Simulation summary

- ordered CaSe0.25Te0.75 (Cmmm), As-on-Se substitution (AsSe), site fraction 1/4: SCAN+rVV10 (remark: doubtful: it includes the strain energy of another functional's geometry) energy of substitution 2.97 eV
- Bi2CuO4 (I4/mmm), Al substituting for Cu, 1 in 5: DFT (PBEsol) energy of substitution -4.02 eV
- CsRbAuP (#11), K substitutional on Rb, 1 of 8 replaced: r2SCAN meta-GGA energy of substitution 0.00 eV
- manganese nickel fluoride (MnNiF6) (R-3), Ti-on-Mn substitution (TiMn), site fraction 1/4: HSE06 hybrid DFT (remark: doubtful: it includes the strain energy of another functional's geometry) energy of substitution -5.99 eV
- hafnium manganese arsenide (Hf6MnAs2) (P-62m), Si-on-As substitution (SiAs), site fraction 1/6: r2SCAN meta-GGA energy of substitution 0.66 eV
- SrAgZnSi2 (I-4m2), Al substituting for Zn, 1 in 5: DFT (PBEsol) energy of substitution -0.03 eV
- Ge4Si3 (Cm), C substituting for Ge (site 6 of 8), 1 in 24: DFT-LDA (remark: doubtful: it includes the strain energy of another functional's geometry) energy of substitution 1.81 eV
- AsCNbTa (P-3m1), Sn-on-As substitution (SnAs), site fraction 1/8: rMS-RPBEl (remark: doubtful: it includes the strain energy of another functional's geometry) energy of substitution 1.54 eV